DFT results

[r²SCAN] Ir5Al4Ge in P4/mmm, +2% uniaxial strain along [110] (remark: doubtful: the k-mesh, or the interpolation on it, may be too coarse; without LO-TO splitting): highest phonon wavenumber at q = 0 (without LO–TO splitting) = 438 cm⁻¹
[HSE06] In₂Mg₆O in P4/mmm, tetragonal: ΔHf = -0.56 eV per atom
[optPBE-vdW] Co₄NbSc in F-43m, cubic: ΔHf = -0.25 eV per atom
[PBEsol] Mo₃Ta₂Ti in Cmm2, orthorhombic: K0 = 216 GPa